Relaxed structures from a DFT study of interstitial H at the As core of the 90° Shockley partial in AlAs (F-43m)

They can include metastable forms and reference structures, such as a clean host or a free molecule. Learned potentials proposed many of the starting structures, and made any amorphous part.

The defect in the dipole's cell (Al288As288H, net moment 1 μB), relaxed in r2SCAN:
577
Lattice="19.6482 -19.728 0.0167 22.0094 19.728 -0.0284 0 0 16.0645" pbc="T T T"
Al 22.736 -16.02 0.011
As 10.991 -10.271 0.013
Al 20.304 -9.45 0.006
As 20.345 -6.988 0.008
As 27.232 -6.992 0.009
Al 22.667 -6.157 0.01
Al 29.544 -6.206 0.027
Al 8.621 -6.126 0.01
As 8.537 -3.659 0.013
As 15.851 -3.698 -0.001
As 22.799 -3.694 0.01
As 29.608 -3.742 0.025
Al 3.824 -2.864 0.004
Al 18.217 -2.878 0.008
Al 25.128 -2.862 0.011
As 18.57 -0.432 0.006
Al 1.114 0.419 0.005
Al 20.903 0.42 0.009
As 21.19 2.873 0.004
Al 16.672 3.745 0.001
Al 23.526 3.71 0.008
As 30.649 6.126 0.015
As 16.738 6.186 0.005
As 23.635 6.171 0.003
Al 19.043 6.996 0.001
Al 25.969 6.985 0.009
Al 32.989 6.965 -0.01
As 12.152 9.434 -0.004
As 19.064 9.448 0.001
As 26.003 9.452 -0.002
Al 14.465 10.201 0.011
Al 21.367 10.28 -0.007
Al 28.331 10.278 0.004
As 14.447 12.636 0.036
As 21.328 12.74 -0.017
As 28.309 12.748 -0.012
Al 23.636 13.566 -0.019
As 3.456 -0.416 0.069
Al 7.997 0.431 0.054
Al 30.633 3.646 0.058
Al 31.934 -3.034 0.173
Al 14.069 0.632 0.167
As 32.522 -0.627 0.597
Al 11.52 0.641 1.537
As 34.817 -0.623 1.683
As 12.253 -3.602 1.869
As 10.958 2.98 1.936
As 16.978 -16.846 2.001
Al 19.291 -16.015 2.011
As 19.176 -13.558 2.012
As 26.065 -13.516 1.993
Al 14.477 -12.769 2.011
Al 21.486 -12.733 2.014
As 14.478 -10.285 2.009
As 21.456 -10.274 2.012
As 28.335 -10.265 2.003
Al 16.815 -9.454 2.015
Al 30.646 -9.502 2.018
Al 9.827 -9.415 2.027
Al 23.763 -9.439 2.015
As 30.636 -7.069 2.032
As 16.861 -6.982 2.02
As 23.798 -6.983 2.015
As 9.84 -6.918 2.018
Al 19.201 -6.164 2.018
Al 26.108 -6.163 2.017
Al 12.19 -6.09 1.954
As 5.043 -3.669 2.02
As 19.339 -3.7 2.024
As 26.216 -3.704 2.02
Al 35.167 -3.058 1.979
Al 14.682 -2.852 1.983
Al 21.686 -2.86 2.019
Al 28.533 -2.905 2.037
As 22.04 -0.411 2.007
As 28.833 -0.444 2.011
Al 4.662 0.428 2.048
Al 17.501 0.418 2.017
Al 24.413 0.419 1.987
Al 39.332 0.431 1.955
As 4.233 2.872 1.998
As 17.749 2.87 2.009
As 24.696 2.874 2.004
Al 34.193 3.575 1.992
Al 20.065 3.705 2.011
Al 27.069 3.664 2.024
Al 6.488 3.768 1.97
Al 13.236 3.818 2.006
As 27.142 6.14 2.01
As 34.151 6.076 1.988
As 13.292 6.243 2.009
As 20.173 6.163 2.009
Al 8.709 7.027 1.963
Al 15.606 6.99 2.017
Al 22.487 6.998 2.01
Al 29.487 6.951 2.04
As 15.613 9.43 2.027
As 29.515 9.441 2.012
As 22.523 9.461 2.003
Al 17.909 10.255 2.009
Al 24.842 10.288 2.003
As 17.87 12.708 2.004
As 24.816 12.755 1.993
Al 20.16 13.547 1.991
Al 27.137 13.592 1.998
As 20.045 16.005 1.972
Al 22.331 16.849 1.973
As 22.004 19.304 1.975
Al 32.95 -6.351 2.079
Al 7.367 -2.792 2.054
As 15.18 -0.425 2.059
As 31.757 2.809 2.097
As 32.929 -3.938 2.17
As 7.058 -0.338 2.172
Al 31.102 0.427 2.257
H 33.294 -0.701 3.694
As 11.811 -0.417 3.747
Al 11.185 -2.802 3.937
As 38.141 -0.426 3.908
Al 35.756 0.392 3.881
As 20.447 -16.851 4.017
Al 22.745 -16.019 4.025
As 15.675 -13.576 4.015
As 22.633 -13.563 4.021
Al 18.002 -12.746 4.018
Al 24.929 -12.728 4.019
As 10.992 -10.289 4.027
As 17.982 -10.282 4.018
As 24.892 -10.277 4.02
Al 20.305 -9.455 4.02
Al 27.193 -9.467 4.016
Al 13.316 -9.417 4.01
As 20.351 -6.994 4.02
As 27.196 -7.027 4.027
As 13.339 -6.924 3.994
Al 29.501 -6.263 4.041
Al 22.67 -6.155 4.023
Al 15.697 -6.132 4.023
Al 8.683 -6.024 4.031
As 36.284 -3.765 4.03
As 15.797 -3.659 4.032
As 22.805 -3.698 4.022
As 8.709 -3.503 4.037
Al 3.8 -2.873 4.018
Al 18.184 -2.863 4.022
Al 25.131 -2.86 4.039
As 3.461 -0.419 4.009
As 25.473 -0.416 4.021
Al 1.135 0.423 3.99
Al 20.894 0.419 4.02
As 35.442 2.838 3.985
As 14.325 2.877 3.983
As 21.2 2.872 4.012
As 7.559 3.018 4.004
Al 16.629 3.695 4.018
Al 23.538 3.704 4.013
Al 37.783 3.687 3.975
Al 9.848 3.808 3.989
As 16.723 6.149 4.022
As 9.855 6.246 3.966
As 23.647 6.171 4.011
Al 32.988 6.943 4.008
Al 12.153 7.031 4.016
Al 19.029 6.975 4.017
Al 25.979 6.994 4.013
As 19.056 9.43 4.013
As 12.15 9.463 4.018
As 26.023 9.47 4.006
Al 14.467 10.212 4.043
Al 21.358 10.269 4.01
Al 28.354 10.31 4.013
As 21.32 12.729 3.999
As 28.361 12.8 4
Al 16.72 13.506 4.019
Al 23.626 13.558 3.997
As 23.506 16.017 3.983
Al 18.885 16.848 3.971
As 29.489 -3.835 4.066
As 18.534 -0.414 4.061
Al 14.089 0.418 4.078
Al 27.839 0.362 4.133
As 28.212 2.828 4.052
Al 30.607 3.603 4.126
As 30.649 6.094 4.066
As 14.449 12.643 4.076
Al 31.768 -3.116 4.158
As 31.884 -0.676 4.277
Al 8.042 0.621 4.28
Al 10.351 0.618 5.411
Al 39.312 0.418 5.933
As 16.957 -16.856 6.014
Al 19.277 -16.027 6.023
As 19.168 -13.566 6.028
As 26.063 -13.517 6.04
Al 14.502 -12.743 6.023
Al 21.48 -12.74 6.03
As 14.488 -10.268 6.014
As 21.45 -10.28 6.03
As 28.34 -10.263 6.022
Al 30.648 -9.481 6.043
Al 9.828 -9.419 6.034
Al 16.822 -9.449 6.023
Al 23.756 -9.442 6.026
As 16.866 -6.984 6.018
As 23.79 -6.988 6.033
As 9.841 -6.922 6.033
Al 19.203 -6.166 6.024
Al 26.1 -6.168 6.037
Al 12.188 -6.079 6.021
As 5.012 -3.706 6.017
As 19.335 -3.707 6.019
As 26.205 -3.72 6.049
As 12.248 -3.586 6.026
Al 21.676 -2.867 6.023
Al 35.138 -2.919 6.029
Al 7.321 -2.814 6.031
As 34.884 -0.452 5.979
As 22.008 -0.419 6.019
Al 24.339 0.426 6.013
As 4.217 2.877 6.024
As 10.982 2.944 5.95
As 17.745 2.861 6.024
As 24.674 2.88 6.026
Al 13.265 3.744 6
Al 20.064 3.692 6.02
Al 27.036 3.699 6.035
Al 34.249 3.652 6.033
Al 6.483 3.764 6.037
As 34.187 6.129 6.014
As 13.291 6.191 6.006
As 20.173 6.155 6.022
As 27.127 6.166 6.028
Al 8.712 7.023 5.987
Al 15.597 6.977 6.032
Al 22.488 6.987 6.018
As 15.613 9.42 6.047
As 22.52 9.449 6.015
As 29.51 9.452 6.026
Al 17.911 10.242 6.021
Al 24.838 10.273 6.013
As 17.879 12.691 6.014
As 24.804 12.736 6.003
Al 20.162 13.553 6.005
Al 27.123 13.565 6.003
As 20.045 16.016 5.984
Al 22.333 16.857 5.989
As 22.021 19.316 5.968
As 30.643 -7.046 6.053
Al 32.948 -6.285 6.099
Al 14.661 -2.805 6.063
Al 28.493 -2.829 6.066
As 29.069 -0.476 6.052
As 6.754 -0.413 6.105
Al 4.481 0.416 6.06
Al 17.376 0.416 6.077
As 31.914 2.779 6.138
Al 29.473 6.968 6.051
As 32.919 -3.85 6.163
As 14.993 -0.357 6.197
Al 32.545 0.381 6.382
As 10.219 -0.412 7.689
Al 10.835 -2.795 7.937
Al 27.793 0.374 7.907
Al 36.006 0.407 7.92
As 20.434 -16.855 8.034
Al 22.73 -16.021 8.042
As 15.681 -13.559 8.035
As 22.632 -13.56 8.039
Al 18.007 -12.736 8.038
Al 24.919 -12.694 8.034
As 10.985 -10.284 8.045
As 17.978 -10.272 8.036
As 24.897 -10.247 8.035
Al 20.301 -9.451 8.037
Al 13.32 -9.444 8.026
Al 27.205 -9.444 8.029
As 13.366 -6.967 8.006
As 20.338 -6.99 8.039
As 27.226 -6.996 8.041
Al 15.715 -6.159 8.029
Al 22.657 -6.158 8.038
Al 8.611 -6.135 8.043
As 36.289 -3.798 8.008
As 8.52 -3.676 8.046
As 15.848 -3.7 8.026
As 22.775 -3.7 8.041
Al 3.82 -2.866 8.035
Al 18.21 -2.877 8.033
Al 25.095 -2.857 8.033
As 18.577 -0.434 8.024
As 25.429 -0.411 8.026
As 38.305 -0.436 7.987
Al 1.115 0.417 8.04
Al 20.895 0.421 8.019
As 28.192 2.834 8.033
As 35.478 2.835 8.032
As 7.627 2.879 8.012
As 21.194 2.872 8.032
As 14.407 3.016 8.021
Al 23.527 3.708 8.032
Al 37.798 3.708 8.009
Al 9.876 3.778 7.96
Al 16.692 3.759 8.034
As 9.853 6.219 7.985
As 16.758 6.198 8.037
As 23.635 6.169 8.032
Al 32.976 6.948 8.021
Al 12.158 6.996 8.013
Al 19.055 7.003 8.031
Al 25.966 6.986 8.037
As 12.154 9.433 8.02
As 19.071 9.454 8.031
As 26 9.451 8.028
Al 21.372 10.282 8.023
Al 28.329 10.27 8.034
As 21.329 12.741 8.013
As 28.302 12.738 8.018
Al 16.726 13.485 8.018
Al 23.636 13.566 8.012
As 23.521 16.025 7.998
Al 18.894 16.827 8.002
Al 29.533 -6.205 8.058
As 29.586 -3.754 8.061
As 3.452 -0.418 8.102
Al 7.93 0.405 8.074
Al 30.593 3.586 8.1
As 30.642 6.084 8.053
Al 14.459 10.221 8.054
As 14.436 12.664 8.092
Al 31.895 -3.031 8.228
Al 13.973 0.619 8.285
As 32.432 -0.623 8.709
Al 11.648 0.612 9.389
As 34.746 -0.619 9.754
As 12.259 -3.585 9.888
As 16.986 -16.845 10.034
Al 19.296 -16.014 10.045
As 19.177 -13.557 10.044
As 26.065 -13.523 10.024
Al 14.473 -12.771 10.043
Al 21.487 -12.735 10.046
As 14.474 -10.287 10.04
As 21.452 -10.276 10.044
As 28.336 -10.269 10.031
Al 16.811 -9.456 10.046
Al 30.651 -9.516 10.042
Al 23.758 -9.443 10.046
As 30.643 -7.087 10.048
As 23.788 -6.988 10.045
As 9.843 -6.917 10.047
Al 19.193 -6.167 10.048
Al 26.097 -6.174 10.044
Al 12.191 -6.073 9.98
As 26.187 -3.716 10.042
Al 35.147 -3.044 10.024
Al 21.661 -2.863 10.048
Al 14.7 -2.826 10.014
As 28.774 -0.46 9.984
As 21.97 -0.411 10.05
Al 24.307 0.436 10.019
Al 39.361 0.433 10.001
As 4.227 2.869 10.028
As 10.967 2.936 9.956
As 17.769 2.865 10.04
As 24.673 2.883 10.046
Al 34.185 3.577 10.033
Al 20.073 3.703 10.044
Al 27.046 3.684 10.044
Al 6.485 3.758 9.994
Al 13.23 3.804 10
As 34.142 6.076 10.023
As 13.296 6.237 10.037
As 20.18 6.162 10.04
As 27.132 6.154 10.047
Al 8.709 7.023 9.989
Al 15.607 6.989 10.042
Al 22.491 6.998 10.04
As 29.515 9.438 10.041
As 22.525 9.46 10.034
Al 17.913 10.252 10.04
Al 24.842 10.289 10.034
As 17.877 12.703 10.034
As 24.815 12.753 10.024
Al 20.166 13.544 10.024
Al 27.136 13.589 10.027
As 20.055 16.002 10.007
Al 22.339 16.847 10.007
As 22.027 19.304 10.021
Al 9.827 -9.413 10.056
As 16.854 -6.986 10.05
Al 32.935 -6.308 10.139
As 5.038 -3.673 10.05
As 19.322 -3.704 10.056
Al 28.496 -2.92 10.056
Al 7.361 -2.798 10.086
As 15.273 -0.43 10.085
Al 4.654 0.425 10.087
Al 17.546 0.406 10.061
Al 29.483 6.947 10.064
As 15.617 9.429 10.055
As 7.034 -0.348 10.215
As 31.75 2.767 10.155
As 32.892 -3.875 10.26
Al 31.026 0.397 10.446
As 11.799 -0.398 11.698
As 38.137 -0.424 11.93
Al 35.753 0.413 11.862
As 15.678 -13.569 12.045
Al 18.005 -12.743 12.049
Al 24.928 -12.737 12.048
As 17.981 -10.28 12.05
Al 27.187 -9.487 12.044
Al 13.315 -9.413 12.04
As 13.338 -6.921 12.02
As 29.483 -3.919 12.045
As 36.294 -3.775 12.049
Al 25.102 -2.874 12.048
Al 11.198 -2.772 11.954
As 25.379 -0.418 12.039
Al 1.155 0.424 12.035
Al 14.087 0.399 12.039
Al 27.69 0.409 11.965
As 14.323 2.867 11.992
As 35.455 2.855 12.014
As 7.562 3.011 12.029
Al 16.624 3.687 12.033
Al 37.797 3.697 12.004
Al 9.853 3.802 11.971
As 16.725 6.142 12.046
As 9.855 6.242 11.992
As 23.643 6.18 12.049
Al 12.153 7.026 12.036
Al 19.03 6.97 12.045
Al 25.975 7.004 12.048
Al 32.985 6.954 12.037
As 19.059 9.426 12.043
As 12.15 9.458 12.049
As 26.022 9.477 12.041
Al 21.361 10.266 12.041
Al 28.355 10.315 12.041
As 21.325 12.726 12.031
As 28.364 12.804 12.03
Al 16.728 13.497 12.046
Al 23.63 13.557 12.03
As 23.513 16.015 12.017
Al 18.891 16.849 11.998
As 20.452 -16.852 12.052
Al 22.75 -16.022 12.058
As 22.633 -13.567 12.054
As 10.99 -10.281 12.058
As 24.885 -10.287 12.051
Al 20.303 -9.456 12.051
As 27.184 -7.05 12.052
As 20.343 -6.996 12.052
Al 29.5 -6.335 12.056
Al 22.66 -6.161 12.052
Al 15.697 -6.135 12.056
Al 8.687 -6.019 12.057
As 15.8 -3.665 12.065
As 22.782 -3.702 12.053
As 8.719 -3.5 12.063
Al 3.807 -2.874 12.051
Al 18.184 -2.863 12.062
As 3.482 -0.419 12.064
As 18.558 -0.418 12.117
Al 20.894 0.424 12.085
As 28.201 2.839 12.073
As 21.196 2.876 12.057
Al 23.528 3.717 12.051
As 30.643 6.103 12.097
Al 14.468 10.205 12.068
As 14.456 12.637 12.101
Al 30.614 3.616 12.154
Al 31.7 -3.05 12.261
Al 8.052 0.615 12.303
As 31.179 -0.631 12.778
Al 10.385 0.629 13.384
As 28.89 -0.612 13.841
As 34.843 -0.484 13.894
As 16.964 -16.854 14.043
As 14.493 -10.257 14.045
Al 12.19 -6.08 14.048
As 12.249 -3.589 14.048
Al 28.473 -3.032 14.046
Al 35.136 -2.949 14.035
Al 39.316 0.419 13.951
As 10.969 2.956 13.96
Al 13.247 3.749 13.984
As 13.288 6.192 14.033
As 34.197 6.158 14.042
Al 8.714 7.019 14.013
Al 17.914 10.235 14.05
Al 24.839 10.277 14.05
As 17.886 12.684 14.042
As 24.808 12.74 14.039
Al 20.167 13.551 14.034
Al 27.128 13.568 14.035
As 20.052 16.014 14.01
Al 22.339 16.856 14.02
As 22.023 19.315 13.998
Al 19.283 -16.026 14.056
As 19.168 -13.566 14.06
As 26.065 -13.519 14.072
Al 14.513 -12.728 14.054
Al 21.48 -12.743 14.062
As 21.445 -10.284 14.062
As 28.339 -10.268 14.054
Al 23.752 -9.453 14.057
Al 30.649 -9.496 14.077
Al 9.829 -9.412 14.066
Al 16.827 -9.445 14.056
As 30.642 -7.06 14.086
As 16.87 -6.981 14.052
As 23.777 -7 14.062
As 9.842 -6.917 14.063
Al 32.949 -6.308 14.117
Al 19.206 -6.165 14.06
Al 26.088 -6.206 14.063
As 26.16 -3.755 14.065
As 5.021 -3.701 14.051
As 19.34 -3.706 14.059
Al 21.681 -2.866 14.066
Al 7.334 -2.82 14.056
Al 14.659 -2.83 14.093
As 22.022 -0.417 14.078
Al 4.517 0.419 14.11
Al 17.39 0.419 14.107
Al 24.345 0.44 14.065
As 4.226 2.876 14.059
As 17.73 2.864 14.056
As 24.671 2.89 14.063
Al 20.055 3.696 14.059
Al 27.029 3.703 14.059
Al 34.274 3.692 14.056
Al 6.492 3.763 14.061
As 20.168 6.157 14.058
As 27.128 6.169 14.061
Al 15.597 6.968 14.051
Al 22.484 6.99 14.056
Al 29.471 6.985 14.078
As 15.616 9.408 14.069
As 22.52 9.452 14.051
As 29.509 9.465 14.056
As 32.92 -3.871 14.178
As 6.807 -0.411 14.164
As 14.992 -0.374 14.179
As 31.945 2.83 14.167
Al 32.623 0.445 14.42
As 10.36 -0.387 15.725
Al 35.984 0.399 15.86
As 13.369 -6.962 16.038
As 36.294 -3.805 16.021
Al 10.866 -2.811 15.976
As 25.555 -0.415 16.007
As 38.285 -0.437 15.988
Al 27.939 0.419 15.999
As 35.478 2.829 16.044
As 7.634 2.89 16.049
As 28.24 2.863 16.042
As 14.347 3.029 16.049
Al 37.801 3.705 16.035
Al 9.876 3.791 15.971
As 9.854 6.226 16.02
Al 12.158 6.998 16.044
Al 16.729 13.476 16.042
As 23.522 16.026 16.032
Al 18.896 16.826 16.02
As 20.439 -16.853 16.068
As 15.682 -13.56 16.066
As 22.634 -13.559 16.071
Al 18.008 -12.736 16.07
Al 24.921 -12.693 16.065
As 17.981 -10.271 16.069
As 24.899 -10.245 16.067
Al 13.326 -9.438 16.059
Al 27.209 -9.444 16.062
Al 15.72 -6.16 16.065
